{"compound": "VBa2O4", "space_group": "#14", "system": "(001) surface, on: cation, u: V 4", "method": "r2SCAN+U with 4 eV on V", "ΔE_ads(CO) at a metal/metalloid cation site [eV]": -0.30, "ΔE_ads(H2O) at a metal/metalloid cation site [eV]": -1.13, "adsorption energy difference (CO minus H2O) at a metal or metalloid cation site [eV]": 0.84}
{"compound": "Magnéli phase V6O11", "system": "(103) surface, on: cation", "method": "r2SCAN+U", "ΔE_ads(CO) at a metal/metalloid cation site [eV]": -0.72}
{"compound": "orthorhombic perovskite VScO3", "system": "(121) surface", "method": "r2SCAN+U", "ΔE_ads(CO) at a metal/metalloid cation site [eV]": -0.83}
{"compound": "VMg4O5", "space_group": "#12", "system": "(31-2) surface, on: cation", "method": "r2SCAN+U", "ΔE_ads(CO) at a metal/metalloid cation site [eV]": -1.19, "ΔE_ads(H2O) at a metal/metalloid cation site [eV]": -0.67, "adsorption energy difference (CO minus H2O) at a metal or metalloid cation site [eV]": -0.52}
{"compound": "V2Ga4O9", "space_group": "#165", "system": "(0001) surface", "method": "r2SCAN+U", "ΔE_ads(CO) at a metal/metalloid cation site [eV]": -0.45}
{"compound": "Ba2MnGe2O7", "space_group": "P-421m", "system": "(001) surface, on: cation", "method": "DFT-r2SCAN", "ΔE_ads(CO) at a metal/metalloid cation site [eV]": -0.21, "ΔE_ads(H2O) at a metal/metalloid cation site [eV]": -1.09, "adsorption energy difference (CO minus H2O) at a metal or metalloid cation site [eV]": 0.87}
{"compound": "W2Y5O12", "space_group": "#12", "system": "(11-2) surface", "method": "r2SCAN+U", "ΔE_ads(CO) at a metal/metalloid cation site [eV]": -0.88}
{"compound": "NiBi2O6", "space_group": "#136", "system": "(110) surface, on: cation, u: Ni 6", "method": "r2SCAN+U with 6 eV on Ni", "ΔE_ads(CO) at a metal/metalloid cation site [eV]": -0.40}
{"compound": "SrZrO3", "space_group": "Pnma", "system": "(001) surface", "method": "DFT-r2SCAN", "ΔE_ads(CO) at a metal/metalloid cation site [eV]": -0.43}
{"compound": "TiNi4GeO8", "space_group": "#216", "system": "(100) surface", "method": "r2SCAN+U", "ΔE_ads(CO) at a metal/metalloid cation site [eV]": -0.63}
{"compound": "V2TiO4", "space_group": "#65", "system": "(201) surface, on: cation", "method": "r2SCAN+U", "ΔE_ads(CO) at a metal/metalloid cation site [eV]": -1.02, "ΔE_ads(H2O) at a metal/metalloid cation site [eV]": -0.84, "adsorption energy difference (CO minus H2O) at a metal or metalloid cation site [eV]": -0.18}
{"compound": "spiroffite-type Co2Te3O8", "system": "(111) surface, on: cation", "method": "r2SCAN+U", "ΔE_ads(CO) at a metal/metalloid cation site [eV]": -0.63, "ΔE_ads(H2O) at a metal/metalloid cation site [eV]": -0.91, "adsorption energy difference (CO minus H2O) at a metal or metalloid cation site [eV]": 0.28}
{"compound": "WCaSrBaO6", "space_group": "#7", "system": "(001) surface, on: cation", "method": "DFT-r2SCAN", "ΔE_ads(CO) at a metal/metalloid cation site [eV]": -0.28}
{"compound": "CrFe3Zn2O8", "space_group": "#166", "system": "(01-12) surface, on: cation, u: Cr 0", "method": "r2SCAN+U with 0 eV on Cr", "ΔE_ads(CO) at a metal/metalloid cation site [eV]": -0.68, "ΔE_ads(H2O) at a metal/metalloid cation site [eV]": -1.33, "adsorption energy difference (CO minus H2O) at a metal or metalloid cation site [eV]": 0.65}
{"compound": "La3VO6", "space_group": "Cmc21", "system": "(110) surface", "method": "r2SCAN+U", "ΔE_ads(CO) at a metal/metalloid cation site [eV]": -0.28}
{"compound": "VCrO3", "space_group": "#161", "system": "(01-12) surface", "method": "r2SCAN+U", "ΔE_ads(CO) at a metal/metalloid cation site [eV]": -0.92}
{"compound": "1:2 ordered perovskite Ta2MgBa3O9", "system": "(01-11) surface, on: cation", "method": "DFT-r2SCAN", "ΔE_ads(CO) at a metal/metalloid cation site [eV]": -0.64}
{"compound": "VLuO3", "space_group": "#62", "system": "(121) surface", "method": "r2SCAN+U", "ΔE_ads(CO) at a metal/metalloid cation site [eV]": -0.87}
{"compound": "Sr3Ir2O7", "space_group": "P2/c", "system": "(100) surface", "method": "DFT-r2SCAN", "ΔE_ads(CO) at a metal/metalloid cation site [eV]": -0.32}
{"compound": "GdY3Fe4O12", "space_group": "Pm", "system": "(001) surface", "method": "r2SCAN+U", "ΔE_ads(CO) at a metal/metalloid cation site [eV]": -0.47}
{"compound": "VIn3O7", "space_group": "#63", "system": "(110) surface", "method": "r2SCAN+U", "ΔE_ads(CO) at a metal/metalloid cation site [eV]": -0.43}
{"compound": "AlLi4SbO6", "space_group": "#5", "system": "(001) surface, on: cation", "method": "DFT-r2SCAN", "ΔE_ads(CO) at a metal/metalloid cation site [eV]": -0.36, "ΔE_ads(H2O) at a metal/metalloid cation site [eV]": -1.07, "adsorption energy difference (CO minus H2O) at a metal or metalloid cation site [eV]": 0.71}
{"compound": "CaWO4", "space_group": "I41/a", "system": "(112) surface, on: cation", "method": "DFT-r2SCAN", "ΔE_ads(CO) at a metal/metalloid cation site [eV]": -0.38, "ΔE_ads(H2O) at a metal/metalloid cation site [eV]": -1.24, "adsorption energy difference (CO minus H2O) at a metal or metalloid cation site [eV]": 0.86}
{"compound": "LiMnTiO4", "space_group": "C2/c", "system": "(001) surface", "method": "r2SCAN+U", "ΔE_ads(CO) at a metal/metalloid cation site [eV]": -0.33}